At the r2SCAN+SOC level, a neutral S interstitial in La6As2SeS3 (C2/m) (36-atom cell, from the pure elements) (remark: doubtful: it includes the strain energy of another functional's geometry) shows an E<sub>form</sub> of -0.4 eV.
According to PBEsol, rhombohedral CoNiSn<sub>4</sub> intermetallic (R-3m) has a volume per atom of 19 A^3/atom.
According to PBEsol, the (100) surface plane of tetragonal SrNiSiN (P4/nmm) (7.5 Å film) has a surface energy of 1.4 J/m2.
At the HSE06+D3(BJ) level, the point defect Se<sub>S</sub> in monoclinic sulfur trioxide (P2<sub>1</sub>/c) (1 in 8) shows a calculated largest spacing between adjacent energy levels near the Fermi level of 5.540 eV and a calculated energy gap between occupied and unoccupied states of 5.540 eV.
At the r2SCAN+rVV10 level, the (110) surface of Ni4Si (I4/m) (15.3 Å film) shows a mean density of states in a window of roughly ±0.2 eV centred on E<sub>F</sub> of 1.182 states/eV per atom.
At the LDA level, Mg2Pt5As2 (P4/mmm) shows a mean density of states in a window of roughly ±0.4 eV centred on E<sub>F</sub> of 0.350 states/eV per atom.
At the HSE06 level, the (0001) surface plane of hexagonal RhAl<sub>3</sub> intermetallic (P6<sub>3</sub>/mmc) (15.5 Å film) shows a calculated band gap of 0.0 eV.
At the r2SCAN+rVV10 level, TaV3O10 (P-4m2) shows a formation enthalpy of -2.6 eV atom⁻¹.